DFT results

At the r²SCAN+rVV10 level, ZrTaTe4 (C2/m) shows an average QTAIM atomic volume of Zr of 14.8 Å³, an average QTAIM atomic volume of Ta of 16.2 Å³ and an average QTAIM atomic volume of Te of 35.6 Å³. According to DFT-r2SCAN, tetragonal Ca₃AuSn₂ (P4/mmm) has an average QTAIM atomic volume of Ca of 14.7 Å³, an average QTAIM atomic volume of Au of 33.6 Å³ and an average QTAIM atomic volume of Sn of 40.5 Å³. According to DFT-r2SCAN, orthorhombic Na₃Ca₂SbO₆ (Fddd) has an average QTAIM atomic volume of Na of 8.3 Å³, an average QTAIM atomic volume of Ca of 11.5 Å³, an average QTAIM atomic volume of Sb of 9.4 Å³ and an average QTAIM atomic volume of O of 16.1 Å³. According to DFT-r2SCAN, monoclinic Ba₂(O₂)F₂ (P2₁/c) has an average QTAIM atomic volume of Ba of 24.7 Å³, an average QTAIM atomic volume of O of 16.1 Å³ and an average QTAIM atomic volume of F of 15.6 Å³.